DFT results

formula & theory & remark & result \\
\hline
amorphous La58Hf42 oxynitride with 30% N & r2SCAN+rVV10 & a learned potential made the glass; this method failed its lab check; its conductivities tend to be low & 100 K thermal conductivity by the Allen-Feldman (AF) method 0.411 W m⁻¹ K⁻¹; 150 K thermal conductivity by the Allen-Feldman (AF) method 0.538 W m⁻¹ K⁻¹; 200 K thermal conductivity by the Allen-Feldman (AF) method 0.625 W m⁻¹ K⁻¹; 250 K thermal conductivity by the Allen-Feldman (AF) method 0.684 W m⁻¹ K⁻¹; 400 K thermal conductivity by the Allen-Feldman (AF) method 0.772 W m⁻¹ K⁻¹; 500 K thermal conductivity by the Allen-Feldman (AF) method 0.798 W m⁻¹ K⁻¹ \\
melt-quenched amorphous Se63Ge32S5 & r2SCAN+rVV10 & a learned potential made the glass; this method failed its lab check; its conductivities tend to be low & 100 K thermal conductivity by the Allen-Feldman (AF) method 0.132 W m⁻¹ K⁻¹; 150 K thermal conductivity by the Allen-Feldman (AF) method 0.143 W m⁻¹ K⁻¹; 200 K thermal conductivity by the Allen-Feldman (AF) method 0.148 W m⁻¹ K⁻¹; 250 K thermal conductivity by the Allen-Feldman (AF) method 0.150 W m⁻¹ K⁻¹; 400 K thermal conductivity by the Allen-Feldman (AF) method 0.154 W m⁻¹ K⁻¹; 500 K thermal conductivity by the Allen-Feldman (AF) method 0.155 W m⁻¹ K⁻¹ \\
melt-quenched amorphous Se85Ge10Ga5 & r2SCAN+rVV10 & a learned potential made the glass; this method failed its lab check; its conductivities tend to be low & 100 K thermal conductivity by the Allen-Feldman (AF) method 0.123 W m⁻¹ K⁻¹; 150 K thermal conductivity by the Allen-Feldman (AF) method 0.129 W m⁻¹ K⁻¹; 200 K thermal conductivity by the Allen-Feldman (AF) method 0.131 W m⁻¹ K⁻¹; 250 K thermal conductivity by the Allen-Feldman (AF) method 0.133 W m⁻¹ K⁻¹; 400 K thermal conductivity by the Allen-Feldman (AF) method 0.134 W m⁻¹ K⁻¹; 500 K thermal conductivity by the Allen-Feldman (AF) method 0.135 W m⁻¹ K⁻¹ \\
melt-quenched amorphous Si0.64H0.25C0.11 (mass density 2.160 g cm⁻³) & r2SCAN+rVV10 & a learned potential made the glass; the alloy has partly unmixed; this method failed its lab check; its conductivities tend to be low & 600 K thermal conductivity by the Allen-Feldman (AF) method 0.673 W m⁻¹ K⁻¹ \\
amorphous Zr51Ta34Al15 oxide & r2SCAN+rVV10 & a learned potential made the glass; this method failed its lab check; its conductivities tend to be low & 600 K thermal conductivity by the Allen-Feldman (AF) method 1.03 W m⁻¹ K⁻¹ \\
amorphous Si89La11 oxynitride with 65% N & r2SCAN+rVV10 & a learned potential made the glass; this method failed its lab check; its conductivities tend to be low & 600 K thermal conductivity by the Allen-Feldman (AF) method 1.27 W m⁻¹ K⁻¹ \\
melt-quenched amorphous Ta2O5-HfO2 (48.5 mol% HfO2, balance Ta2O5) & r2SCAN+rVV10 & a learned potential made the glass; this method failed its lab check; its conductivities tend to be low & 600 K thermal conductivity by the Allen-Feldman (AF) method 0.783 W m⁻¹ K⁻¹ \\
melt-quenched amorphous Al0.35Hf0.24Si0.24Zr0.17OxNy (N/(N+O) = 0.09) & r2SCAN+rVV10 & a learned potential made the glass; this method failed its lab check; its conductivities tend to be low & 600 K thermal conductivity by the Allen-Feldman (AF) method 1.06 W m⁻¹ K⁻¹ \\